Crystal, Symmetry, Theory, E_form [eV/atom]
HgB2CSi, Pmn21, PBEsol, 0.4